Computed values

r²SCAN predicts that In2GaF8 (space group C2/m) has an electric field gradient Vzz at In of -6.45 ×10²¹ V/m², an EFG asymmetry (In) of 0.58, a magnitude of e²qQ/h at the In site of 120 MHz, a highest In NQR frequency of 19.5 MHz, an electric field gradient Vzz at Ga of -5.79 ×10²¹ V/m² and an EFG asymmetry (Ga) of 0.17.
r²SCAN gives KNbS6 (space group Cc, #9) an electric field gradient Vzz at K of 1.10 ×10²¹ V/m², an EFG asymmetry (K) of 0.60, a magnitude of e²qQ/h at the K site of 1.60 MHz, a highest K NQR frequency of 0.848 MHz, an electric field gradient Vzz at Nb of 3.38 ×10²¹ V/m² and an EFG asymmetry (Nb) of 0.69.
r²SCAN gives ScCo2B2C (space group I4/mmm, #139) an electric field gradient Vzz at Sc of 3.27 ×10²¹ V/m², an EFG asymmetry (Sc) of 0.00, a magnitude of e²qQ/h at the Sc site of 17.4 MHz, a highest Sc NQR frequency of 3.73 MHz, an electric field gradient Vzz at Co of 3.11 ×10²¹ V/m² and an EFG asymmetry (Co) of 0.00.
r²SCAN gives Ca2Pd2Pt6P (space group Amm2, #38) an electric field gradient Vzz at Ca of 1.50 ×10²¹ V/m², an EFG asymmetry (Ca) of 0.33, a magnitude of e²qQ/h at the Ca site of 1.48 MHz, a highest Ca NQR frequency of 0.313 MHz, an electric field gradient Vzz at P of -3.00 ×10²¹ V/m² and an EFG asymmetry (P) of 0.90.
r²SCAN predicts that RbLaMo2O8 (space group P4/nnc) has an electric field gradient Vzz at O of 2.36 ×10²¹ V/m², an EFG asymmetry (O) of 0.75, a magnitude of e²qQ/h at the O site of 1.46 MHz and a highest O NQR frequency of 0.403 MHz.
r²SCAN predicts that Sc2RhSi2 (space group C2/m, #12) has an electric field gradient Vzz at Rh of 4.44 ×10²¹ V/m² and an EFG asymmetry (Rh) of 0.55.
r2SCAN+rVV10 predicts that BiIn2SnSe4 (space group P2/m) has an electric field gradient Vzz at Bi of -1.59 ×10²¹ V/m², an EFG asymmetry (Bi) of 0.77, a magnitude of e²qQ/h at the Bi site of 16.2 MHz and a highest Bi NQR frequency of 2.57 MHz.
r2SCAN+rVV10 gives C14H14Fe2O8Se (space group P-1, #2) an electric field gradient Vzz at Se of 27.8 ×10²¹ V/m² and an EFG asymmetry (Se) of 0.76.
r²SCAN gives Ag3RhF6 (space group Fmmm, #69) an electric field gradient Vzz at Rh of -1.85 ×10²¹ V/m² and an EFG asymmetry (Rh) of 0.47.
r²SCAN predicts that PdAuSb (space group I4mm, #107) has an electric field gradient Vzz at Pd of -3.11 ×10²¹ V/m², an EFG asymmetry (Pd) of 0.00, a magnitude of e²qQ/h at the Pd site of 49.7 MHz, a highest Pd NQR frequency of 14.9 MHz, an electric field gradient Vzz at Sb of -10.9 ×10²¹ V/m² and an EFG asymmetry (Sb) of 0.00.
r²SCAN gives Ba2Ga5Ge3 (space group P-4m2, #115) an electric field gradient Vzz at Ba of 1.31 ×10²¹ V/m², an EFG asymmetry (Ba) of 0.45, a magnitude of e²qQ/h at the Ba site of 7.47 MHz and a highest Ba NQR frequency of 3.86 MHz.
r2SCAN+rVV10 predicts that K2SrMgBr6 (space group P21/c) has an electric field gradient Vzz at K of -0.84 ×10²¹ V/m², an EFG asymmetry (K) of 0.40, a magnitude of e²qQ/h at the K site of 1.22 MHz, a highest K NQR frequency of 0.625 MHz, an electric field gradient Vzz at Sr of 0.73 ×10²¹ V/m² and an EFG asymmetry (Sr) of 0.38.
r2SCAN+rVV10 gives AgHgBr3 (space group Cmc21) an electric field gradient Vzz at Ag of -2.36 ×10²¹ V/m² and an EFG asymmetry (Ag) of 0.64.
r²SCAN predicts that Y3Au2Cd3 (space group P-62m, #189) has an electric field gradient Vzz at Y of 5.93 ×10²¹ V/m², an EFG asymmetry (Y) of 0.58, an electric field gradient Vzz at Cd of 8.95 ×10²¹ V/m² and an EFG asymmetry (Cd) of 0.73.
r²SCAN predicts that ScSn5 (space group Cmmm, #65) has an electric field gradient Vzz at Sc of -0.70 ×10²¹ V/m², an EFG asymmetry (Sc) of 0.18, a magnitude of e²qQ/h at the Sc site of 3.72 MHz and a highest Sc NQR frequency of 0.795 MHz.
r2SCAN+rVV10 predicts that C18H8B2N4S4 (space group P-1, #2) has an electric field gradient Vzz at B of 2.68 ×10²¹ V/m², an EFG asymmetry (B) of 0.85, a magnitude of e²qQ/h at the B site of 2.63 MHz and a highest B NQR frequency of 1.47 MHz.